Calculated properties

## MnO(SO₄) (C2/c), (111̄) slab, outermost layer O, subsurface O and O, from the bulk band edges
r2SCAN+U results
EA: 7.54 eV

## ferroelectric orthorhombic hafnium oxide, nearest-neighbor Sr_Hf–Ti_Hf pair
PBE0 results
binding energy E_b (> 0 is attractive) for Sr_Hf[-2] + Ti_Hf[0] ⇌ (Sr_Hf–Ti_Hf)[-2]: 0.30 eV
binding energy E_b (> 0 is attractive) for Sr_Hf[-2] + Ti_Hf[-1] ⇌ (Sr_Hf–Ti_Hf)[-3]: -0.16 eV
binding energy E_b (> 0 is attractive) for Sr_Hf[-2] + Ti_Hf[-2] ⇌ (Sr_Hf–Ti_Hf)[-4]: -0.65 eV

## zinc-blende ZnSe (F-43m), interstitial Se
r2SCAN with HSE06 band edges results
emission linewidth at 300 K for electron capture by the +1 charge state: 0.27 eV

## Mg₄ZrN₄ (P1̄), Mg_Zr defect
HSE results
(+3/+2) charge transition level above the VBM: 0.19 eV
(+3/+2) charge transition level below the CBM: 2.21 eV
(+2/-1) charge transition level above the VBM: 0.88 eV
(+2/-1) charge transition level below the CBM: 1.53 eV
(-1/-2) charge transition level above the VBM: 1.28 eV
(-1/-2) charge transition level below the CBM: 1.13 eV

## Au(SeO3)Cl (P-1), F on Cl's site, site 2i at 0.27 0.2 0.43, in equilibrium with the phases into which the crystal would decompose
r2SCAN+rVV10 with HSE06 band edges results
defect formation energy E^f for a mid-gap Fermi level: 0.36 eV

## LiPd₂Tl (I4/mmm), (101) slab, outermost layer half a layer of Li, subsurface Pd
r²SCAN results
specific surface energy: 1.03 J m-2

## Sr₃Ti₂O₅F₄ (I4/mmm), (100) slab, outermost layer Sr₃Ti₂O₅F₄, subsurface Sr₃Ti₂O₅F₄, from the bulk band edges
HSE results
ionization potential: 6.01 eV

## Mg2Si (Fm-3m), (111) surface, ending in Mg over Si, from the bulk band edges
r²SCAN results
EA: 2.80 eV